Ca2NiAu3Ga4 (P-4m2), +2.4% biaxial strain in the (100) plane; r2SCAN+rVV10; theoretical bandgap 0.00 eV
Mo2RhCo (P4/mmm); r2SCAN+rVV10; mean atomic volume 13.5 Å3/atom
tetragonal Fe2Ir4GaAl (P4/mmm); HSE06 hybrid DFT; total magnetic moment per atom 1.24 μ_B/atom
C4H3Cl2NS (P21/c), at 1.5 GPa; HSE06+D3(BJ); theoretical bandgap 4.06 eV
trigonal Y2H2FBr3 (P3m1); HSE06+D3; mean atomic volume 19.8 Å3/atom
tetragonal Ta8V (I4/mmm); SevenNet-l3i5 (machine-learned potential); min. optical phonon freq. at Γ (imag. as negative) 59.67 cm⁻¹
monoclinic Ca2PdIr3Ge2P2 (C2); HSE06 hybrid DFT; DOS within ~0.2 eV of EF 0.310 states/eV per atom
trigonal Zn7HgSe7Te (P3m1); HSE06 hybrid DFT; theoretical Eg^dir 1.112 eV
trigonal Sn3Pt2S7Se3 (P3m1); PET-MAD-S 1.6+D3(BJ) (machine-learned potential); min. optical phonon freq. at Γ (imag. as negative) 15.90 cm⁻¹
C14H8S6 (P21/c), at 2 GPa; vdW-DF-cx; directional harmonic mean hole mass ⟨1/mh*⟩⁻¹ 1.873 m₀
Ag5Pt4Ni (Pmmm); MACE-MPA-0 (machine-learned potential); min. optical phonon freq. at Γ (imag. as negative) 19.72 cm⁻¹
tetragonal Mn2GeSe4 (I-42m); MACE-MPA-0 (machine-learned potential); min. optical phonon freq. at Γ (imag. as negative) 52.88 cm⁻¹
tetragonal LaRhPtSi2 (P4/nmm); DFT (PBEsol); bulk modulus B0 159 GPa
rhombohedral Ga3AlBP5 (R3m); r2SCAN+SOC; formation energy from the elements -0.39 eV/atom
C14H14N4O6 (P-1), at 3 GPa; HSE06+D3(BJ); theoretical Eg^dir 3.542 eV
Ga4AlAsP4 (Imm2); DFT (PBEsol); formation energy from the elements -0.41 eV/atom
orthorhombic In2Au4SbBi (F222); HSE06 hybrid DFT (remark: doubtful); DOS within ~0.4 eV of EF 0.362 states/eV per atom
rhombohedral Au2AgIn2Sn (R3m), -2.4% biaxial strain in the (0001) plane; mTASK; DOS within ~0.2 eV of EF 0.291 states/eV per atom
zircon-type ScVO4, -2.4% uniaxial strain along [001]; HSE06+BSE; EB of the lowest-lying direct exciton 0.542 eV; optical reflectivity at a wavelength of 589 nm 15.38 %; refractive index at 589 nm 2.291
monoclinic Mn4Fe8NiPt (C2); r2SCAN meta-GGA (remark: doubtful: the result may owe much to the strain of another method's geometry); total magnetic moment per atom 2.55 μ_B/atom
cubic RuSn2 (Fm-3m); r2SCAN meta-GGA; crystal density 8.835 g/cm^3; ⟨dNN⟩ 2.744 Å; cell length a 6.337 Å; avg. NN distance at the Ru site (8 neighbors) 2.744 Å
trigonal MgCdHg2Se4 (P3m1); HSE06 hybrid DFT; theoretical bandgap 0.57 eV
WCr2PtP (P4/mmm); PBEsol+DMFT; largest lasting magnetic moment of any d shell in the paramagnetic regime 3.323 Bohr magnetons; highest instantaneous on-site magnetic moment of the d electrons 3.604 Bohr magnetons
tetragonal Ba2Ir4In3Ga (P-4m2); TM (remark: doubtful); DOS within ~0.2 eV of EF 0.475 states/eV per atom
Ir3Ge (Pm-3m), on the lattice of Ni3Ge; r2SCAN meta-GGA; theoretical bandgap 0.00 eV
monoclinic SiC7 (Cm); r2SCAN meta-GGA; theoretical bandgap 2.10 eV
TiPd6Bi (P4/mmm); BEEF-vdW; DOS within ~0.2 eV of EF 0.570 states/eV per atom
Sc2Ni9Ga (P4/mmm), -1.2% biaxial strain in the (001) plane; DFT (PBEsol); lattice strain Δd/d0 of the (001) planes 1.498 %
tetragonal Tl2AsBi (I-42d), +2.4% biaxial strain in the (110) plane; HSE06 hybrid DFT; theoretical bandgap 0.00 eV
triclinic C10H15N3O8 (P1), at 2 GPa; rVV10 (remark: doubtful); conduction-band effective mass 6.55 m₀
monoclinic Cs2ZnI4 (P2_1/m); TASK (remark: doubtful); conduction-band effective mass 0.78 m₀
orthorhombic Mg2MnSe3 (Imm2), at 1 GPa; DFT (PBEsol); theoretical bandgap 1.14 eV